Computed values

r2SCAN meta-GGA run on CeGeSi [I41md] finished: shear modulus G = 22 GPa, Young's modulus E = 59 GPa
r2SCAN meta-GGA run on RbTbTe2 [R-3m] finished: shear modulus G = 18 GPa, Young's modulus E = 46 GPa
r2SCAN meta-GGA run on Na3TlO2 [Pnma] finished: shear modulus G = 28 GPa, Young's modulus E = 69 GPa
r²SCAN+rVV10 run on trigonal Pb5Bi2Te8 [P-3m1, #164] finished: shear modulus G = 23 GPa, Young's modulus E = 57 GPa
r2SCAN meta-GGA run on tetragonal MnFeAl [P4/nmm, #129] finished: shear modulus G = 58 GPa, Young's modulus E = 147 GPa
r2SCAN meta-GGA run on orthorhombic Sc4SeS3 [Cmmm, #65] finished: shear modulus G = 56 GPa, Young's modulus E = 141 GPa
r²SCAN+U run on CuMoO4-III finished: shear modulus G = 54 GPa, Young's modulus E = 139 GPa
r2SCAN meta-GGA run on orthorhombic LuMgCrS4 [Imma, #74] finished: shear modulus G = 30 GPa, Young's modulus E = 80 GPa
r²SCAN+rVV10 run on monoclinic LaIn3S6 [P21/m, #11] finished: shear modulus G = 29 GPa, Young's modulus E = 78 GPa
r2SCAN meta-GGA run on Sm3Co6Sn5 [Immm] finished: shear modulus G = 53 GPa, Young's modulus E = 134 GPa
r²SCAN+rVV10 run on rhombohedral Zr2Nb2C3 [R-3m, #166] finished: shear modulus G = 144 GPa, Young's modulus E = 357 GPa
r2SCAN meta-GGA run on orthorhombic FeB [Cmcm, #63] finished: shear modulus G = 179 GPa, Young's modulus E = 436 GPa; vs observed: FeB (orthorhombic, Pnma): Young's modulus = 600 GPa
r2SCAN meta-GGA run on rhombohedral Sc2AsTe [R-3m, #166] finished: shear modulus G = 52 GPa, Young's modulus E = 127 GPa
r²SCAN+rVV10 run on Cu2ZnSnTe2Se2 [C2] finished: shear modulus G = 25 GPa, Young's modulus E = 66 GPa
r2SCAN meta-GGA run on hexagonal CaCu5 [P6/mmm, #191] finished: shear modulus G = 45 GPa, Young's modulus E = 117 GPa
r2SCAN meta-GGA run on Na3SiTe3 [P21/c] finished: shear modulus G = 10 GPa, Young's modulus E = 25 GPa
r²SCAN+D4 run on orthorhombic Si2Se [Cmcm, #63] finished: shear modulus G = 26 GPa, Young's modulus E = 63 GPa
GGA-PBEsol run on cubic BaSrNbSiO6 [F-43m, #216] finished: shear modulus G = 99 GPa, Young's modulus E = 255 GPa
r2SCAN meta-GGA run on hexagonal BaAl2O4 [P63, #173] finished: shear modulus G = 42 GPa, Young's modulus E = 109 GPa
r2SCAN meta-GGA run on monoclinic NaCa3Si2N5 [C2/c, #15] finished: shear modulus G = 74 GPa, Young's modulus E = 181 GPa
r2SCAN meta-GGA run on orthorhombic RaSb2O6 [Cmcm, #63] finished: shear modulus G = 80 GPa, Young's modulus E = 200 GPa
r2SCAN meta-GGA run on orthorhombic CeFe2GeC [Cmcm, #63] finished: shear modulus G = 75 GPa, Young's modulus E = 188 GPa
r²SCAN+rVV10 run on corundum-type In2S3 finished: shear modulus G = 28 GPa, Young's modulus E = 76 GPa
r2SCAN meta-GGA run on tetragonal Bi2O2Se [I4/mmm, #139] finished: shear modulus G = 27 GPa, Young's modulus E = 74 GPa; vs observed: Young's modulus = 59.9 GPa
r²SCAN+D4 run on monoclinic HfS3 [P21/m, #11] finished: shear modulus G = 26 GPa, Young's modulus E = 64 GPa
r²SCAN+U run on tetragonal Ba2Fe2O5 [P4/mmm, #123] finished: shear modulus G = 59 GPa, Young's modulus E = 153 GPa
r2SCAN meta-GGA run on rhombohedral CaGeO3 [R-3, #148] finished: shear modulus G = 71 GPa, Young's modulus E = 185 GPa; vs observed: CaGeO3 (perovskite, Pnma): shear modulus = 109 GPa (isotropic aggregate value)
r2SCAN meta-GGA run on orthorhombic Sr3In2Ge [Cmcm, #63] finished: shear modulus G = 23 GPa, Young's modulus E = 56 GPa
r²SCAN+U+rVV10 run on rhombohedral SmCuO2 [R-3m, #166] finished: shear modulus G = 30 GPa, Young's modulus E = 83 GPa
r2SCAN meta-GGA run on tetragonal TiPd2Al3 [P4/mmm, #123] finished: shear modulus G = 66 GPa, Young's modulus E = 174 GPa
r2SCAN meta-GGA run on monoclinic ErBO3 [C2/c, #15] finished: shear modulus G = 110 GPa, Young's modulus E = 276 GPa
r2SCAN meta-GGA run on orthorhombic ZrMoGe [Pnma, #62] finished: shear modulus G = 97 GPa, Young's modulus E = 245 GPa